Calculated properties

| crystal | space group | theory | width of the clear window above the lowest plasmon [eV] | width of the hyperbolic range of photon energy [eV] | chroma C* | lightness L* | redness a* | yellowness b* |
|---|---|---|---|---|---|---|---|---|
| trigonal ZrICl | No. 156 | r2SCAN+rVV10 | 0.00 | 1.30 | 23 | 64 | 21 | 9 |